the hcp Ru(0001) / 7.2 O atoms per nm² / CsCl-type RuAl(110) junction (listed from the bottom up, matched at 15:8 surface cells, strained by up to 2%, close-packed rows parallel) was studied in DFT-r2SCAN (remark: an idealized interface; a lower structure may exist), where its net Bader charge per area of the O equals -11.8 e/nm².
Within r2SCAN+rVV10, the (111) surface of platinum with one adatom (1.67 nm² cell) (remark: r2SCAN+rVV10's magnetism here may be an artefact) is found to have a work function of 5.66 eV.
Within r2SCAN+rVV10, a surface Cu atom (bonded to 9 Cu, and to C of the adsorbate; 0.1 Å above the adsorbate-free surface's top heavy atom; one of 2 alike) beside intact adsorbed C2F4 on clean Cu(111) surface (coverage 1.14 per nm²) is found to have a shortest bond length Cu-Cu of 2.47 Å, a longest bond length Cu-Cu of 2.66 Å and a bond length Cu-C (to the adsorbate) of 1.98 Å.
Within HSE06 on r2SCAN geometries, an In atom (bonded to 5 O; to 6 O without the defect; 2.29 Å from the defect) at an O vacancy (charge 0; the missing O was bonded to 4 In; nearest metals In at 1.9 Å, In at 2.1 Å, In at 2.3 Å, In at 2.3 Å and In at 3.4 Å) in amorphous In-Ga-Zn oxide (In:Ga:Zn = 10:1:1) (remark: such values missed their lab check, which had only other elements; a learned potential made the glass) is found to have a quadrupole coupling C_Q of ¹¹⁵In of 165 MHz.
Within optB88-vdW//r2SCAN+rVV10, the reaction Si-H* + SiMe3(NMe2) → Si-SiMe3* + HNMe2 (SiMe3(NMe2) = (dimethylamino)trimethylsilane) on (0001)-oriented β-Si3N4 surface exposing 6.0 Si-H sites/nm² and 6.0 NH sites/nm² (1.50 nm² cell) (remark: r2SCAN+rVV10 missed its lab check on barriers) is found to have an activation barrier (from the adsorbed state) of 2.30 eV and a transition-state energy (relative to the separated reactants) of 1.58 eV.
A Cr_Nb center in rhombohedral lithium metaniobate (R3c) was studied in DD-RSH-CAM (remark: a charge may not be stable; this method missed its lab check), where its highest stable charge equals 1 e and its lowest stable charge equals -3 e.
the 180° wall between polar domains on the (10-10) plane of wurtzite Al0.667Lu0.333N (the zigzag inversion boundary IDB*, one random arrangement of 216 sites) was studied in r2SCAN+rVV10 (remark: not checked against measurements), where its wall energy equals 162 mJ/m² and its mean barrier for the wall to move one step, held flat equals 374 mJ/m².
the surface reaction Al(N(CH3)2)2Cl(ads) → Al(N(CH3)2)Cl(ads) + N(CH3)2(ads) on Al3Sc(111) with mixed Al/Sc termination was studied in optB88-vdW//rev-vdW-DF2 (remark: the same calculation in rev-vdW-DF2 missed its lab check), where its activation barrier from the adsorbed reactant equals 0.71 eV and its energy of the transition state relative to the gas-phase reactant equals -1.51 eV.
Within ωB97X-D3(BJ), gaseous Se(OH)(OMe)⁺ (doublet, cation of: hydroxo(methoxo)selenium) is found to have a Hirshfeld charge on the Se atom of 0.73 e, a Hirshfeld charge on the hydroxo ligand of 0.09 e, a Hirshfeld charge on the methoxo ligand of 0.18 e, a Hirshfeld spin population on the Se atom of 0.65, a Hirshfeld spin population on the hydroxo ligand of 0.14 and a Hirshfeld spin population on the methoxo ligand of 0.21.
Within HSE06 on r2SCAN geometries, an O atom (bonded to 2 In and 1 Zn; to 3 In and 1 Zn without the defect; 2.58 Å from the defect) at an O vacancy (charge 0; the missing O was bonded to 2 In and 1 Ga; nearest metals Ga at 1.5 Å, In at 1.8 Å, In at 2.5 Å, Ga at 3.4 Å and Zn at 3.5 Å) in amorphous In-Ga-Zn oxide (In:Ga:Zn = 3:1:2) (remark: such values missed their lab check; a learned potential made the glass) is found to have a quadrupole coupling C_Q of ¹⁷O of 5.06 MHz.
Within optB88-vdW//rev-vdW-DF2, bond cleavage in adsorbed SiClOH yielding SiOH* + Cl* on the Mo/Si termination of tetragonal MoSi2(110) (remark: the same calculation in rev-vdW-DF2 missed its lab check) is found to have an activation barrier from the adsorbed reactant of 0.03 eV.
attack by HF(aq) on the SiON model cluster Si(NH2)3-OSiH3 with rupture of the Si–O bond (3 further explicit waters, etchant at 1 mol/L, associative path) was studied in PBE0-D3(BJ)/SMD//B3LYP-D4 (remark: this method missed its lab check; probably overstates the barrier, as another protonated group would leave first), where its Gibbs energy barrier at 25 °C (largest rise from the reactants or any minimum reached first, even off the path) equals 75.2 kJ/mol and its log10 of the Eyring rate per bond in s⁻¹ (25 °C, 1 mol/L of etchant) equals -0.4.